Computed values

Formula, System, Method, Remark, Result
the reaction Mo(C6H6)* → Mo(cyclo[CCHCHCHCHCH])* + H* on Mo/N-terminated β-Mo2N(001), -, r2SCAN+rVV10//rev-vdW-DF2, this method puts whole depositions too far uphill, ΔE_rxn (species adsorbed separately) 0.06 eV
ligand detachment from adsorbed Ir(cyclo[C(CH2)CHCHCHCH])(cod) to form Ir(cod)* and cyclo[C(CH2)CHCHCHCH]* on Ir(111), "cod: 1,5-cyclooctadiene", rev-vdW-DF2, this method puts whole depositions too far uphill, ΔE_rxn (species adsorbed separately) -0.49 eV
reaction cyclo[CCCHCHCH]* → CCHCHCHC* on Mo(110) precovered with 10.7 O per nm², 1.12 nm² cell, RPBE//rev-vdW-DF2, "not checked against measurements; the layer rearranges into a higher form than its reference, and a lower one may exist; the layer has a lower arrangement that the search missed", ΔE_rxn (species adsorbed separately) 0.20 eV
decomposition of adsorbed CH3CH to adsorbed CH3 and adsorbed CH on the Ru(10-11) surface, -, optB88-vdW//rev-vdW-DF2, not checked against measurements, ΔE_rxn (species adsorbed separately) -0.82 eV
amorphous HfO2 surface with an OH density of 6.7 nm⁻², "reaction [C2H5O]* + MoO2Cl2 → Cl* + [C2H5O]MoO2Cl at a full inhibitor layer of ethanol (bound by EtOH + OH* → C2H5O* + H2O; 5.9 per nm²), 1.19 nm² cell", r2SCAN+rVV10, not checked against measurements; in the adsorbed product the ligand only bridges to the surface; one patch of a glass that a learned potential made, adsorbed-product state energy with respect to the isolated reactants -0.37 eV
"amorphous Si2N2O surface terminated with 1.7 NH2, 3.4 OH and 3.4 NH groups per nm²", "reaction O-H* + Si3H8 → O-SiH2(SiH3)* + SiH4, 1.18 nm² cell", optB88-vdW//r2SCAN+rVV10, not checked against measurements; its edge-sharing tetrahedra may be unusually reactive; one patch of a glass that a learned potential made; the slab has a lower form, adsorbed-product state energy with respect to the isolated reactants -1.35 eV; net reaction energy with reactants and products at infinite separation -1.27 eV; desorption energy of the gaseous by-product 0.08 eV
reaction CH3CH2CH2CH* → CH3CH2CH2C* + H* on Si-terminated ZrSi2(021) (axes c < a < b), -, rev-vdW-DF2, not checked against measurements, ΔE_rxn (species adsorbed separately) -0.30 eV
clean Cu(111) surface, "reaction WCl5 → WCl4* + Cl*, 0.88 nm² cell", RPBE//r2SCAN+rVV10, not checked against measurements, adsorbed-product state energy with respect to the isolated reactants -0.05 eV
clean TiN(100), "reaction MoO2Cl2 → MoO2Cl2* (between the inhibitors) at a full inhibitor layer of butyltrihydroxysilane (bound by Si(nBu)(OH)3 → SiC4H11O3* + ½ H2; 5.6 per nm²), less one molecule per cell,, 1.78 nm² cell", r2SCAN+rVV10, not checked against measurements, adsorbed-product state energy with respect to the isolated reactants -1.86 eV
otherwise unpassivated AlN(11-20) surface, "reaction H* + H* → H2(g) (recombinative desorption) at two bonded surface atoms (Al-H and N-H), 1.07 nm² cell", ωB97M-V//r2SCAN+rVV10, not checked against measurements, reaction energy to the separated products 0.93 eV; reaction energy with products still adsorbed 0.69 eV; desorption energy of the gaseous product 0.24 eV
surface reaction RhCl2(ads) + H(ads) → RhCl(ads) + HCl(ads) on Rh(111), -, rev-vdW-DF2, this method puts whole depositions too far uphill, ΔE_rxn (species adsorbed separately) 1.69 eV
the reaction CpH* → (Cp)* + H* on Si-terminated NbSi2(10-12), -, RPBE//rev-vdW-DF2, not checked against measurements, ΔE_rxn (species adsorbed separately) -0.03 eV
"disordered RuO2 layer on Ru(0001), with 3.8 OH per nm² (a model of ruthenium's native oxide)", "reaction MoOF4 → MoOF3* + F*, 1.57 nm² cell", r2SCAN+rVV10, not checked against measurements; one patch of a glass that a learned potential made, adsorbed-product state energy with respect to the isolated reactants -1.24 eV
amorphous SiO2 surface with an OH density of 4.1 nm⁻², "reaction triazole → C2H2N3* + H* (by N-H scission, opening one of the surface's Si-O bonds; triazole = 1,2,4-triazole), 1.45 nm² cell", r2SCAN+rVV10, not checked against measurements; one patch of a glass that a learned potential made; the slab has a lower form, adsorbed-product state energy with respect to the isolated reactants -0.12 eV
the reaction SiH3* → SiH2* + H* on Ni/Si-terminated NiSi(111), -, RPBE//rev-vdW-DF2, not checked against measurements, ΔE_rxn (species adsorbed separately) -0.40 eV
bond scission of adsorbed CH2CN that gives CHCN* and H* on tungsten (110), -, r2SCAN+rVV10//rev-vdW-DF2, not checked against measurements, ΔE_rxn (species adsorbed separately) -0.45 eV
dissociation of adsorbed SiH2F into SiHF* and H* on Si-terminated NiSi2(111), -, RPBE//rev-vdW-DF2, not checked against measurements, ΔE_rxn (species adsorbed separately) 0.06 eV
reaction Al(iPr-amd)Cl2* → AlCl2* + iPr-amd* on Al-terminated θ-CuAl2(001), "iPr-amd: N,N'-diisopropylacetamidinate", RPBE//rev-vdW-DF2, this method puts whole depositions too far uphill, ΔE_rxn (species adsorbed separately) -0.97 eV
the reaction SiBr2Cl* → SiBrCl* + Br* on Si-terminated Mo3Si(110), -, r2SCAN+rVV10//rev-vdW-DF2, not checked against measurements, ΔE_rxn (species adsorbed separately) 0.00 eV
β-Si3N4(0001) with surface group densities of 6.0 nm⁻² for NH2 and 6.0 nm⁻² for NH, "etch step (*N)2SnF2 + HCl(g) → (*N)SnClF2 + *NH (HCl breaking the Sn-N back bond; once the site has reacted with 1 HF; Sn in place of the reacting Si atom; the site also has a dative bond to *NH2), 1.50 nm² cell", r2SCAN+rVV10, not checked against measurements, reaction energy from separated reactants to product -0.29 eV
"native oxide of tungsten, modeled as amorphous WO3 with 4.1 OH per nm²", "reaction O-H* + Ru(tmm)(CO)3 → O-Ru(CO)3(tmm·H)* (Ru(tmm)(CO)3 = tricarbonyl(trimethylenemethane)ruthenium) at a full inhibitor layer of acetic acid (bound by AcOH + OH* → C2H3O2* + H2O; 3.4 per nm²), 1.46 nm² cell", optB88-vdW//r2SCAN+rVV10, not checked against measurements; one patch of a glass that a learned potential made, adsorbed-product state energy with respect to the isolated reactants 0.12 eV
the reaction cyclo[CH(SiI3)CHCHCHCH]* → cyclo[CH(SiI2)CHCHCHCH]* + I* on Si-terminated C54-TiSi2(111), -, RPBE//rev-vdW-DF2, not checked against measurements, ΔE_rxn (species adsorbed separately) -0.75 eV
bare Si(001)-2×1 surface, "reaction P (adatom) + Si (top layer) → P (top layer) + Si (adatom) (an adatom's exchange into the top layer), 2.36 nm² cell", rev-vdW-DF2//r2SCAN+rVV10, not checked against measurements; a bare dimer is flat rather than buckled in some state; the path was followed in a higher electronic state, reaction energy (ΔE_rxn) 0.43 eV
reaction Sc(cyclo[C(CH2)CHCHCHCH])* → Sc* + cyclo[C(CH2)CHCHCHCH]* on Al/Sc-terminated Al3Sc(111) precovered with 12.1 N per nm², 1.16 nm² cell, rev-vdW-DF2, "this method puts whole depositions too far uphill; the surface itself rearranges; the layer rearranges into a lower form than its reference; the layer rearranges into a higher form than its reference, and a lower one may exist; the layer has a lower arrangement that the search missed; may include a further rebuilding of the surface", ΔE_rxn (species adsorbed separately) -0.08 eV